DFT results

Formula; System; Method; Shortest nonbonded H···Al distance between adsorbate H and surface Al [angstrom]; Largest adsorption-induced change in C-H bond length [angstrom]
CH4 adsorbed on fluorinated α-Al2O3(0001), with 5.1 terminal F and 5.1 bridging F per nm²; coverage 0.73 per nm², intact; r2SCAN+rVV10; 3.03; 0.005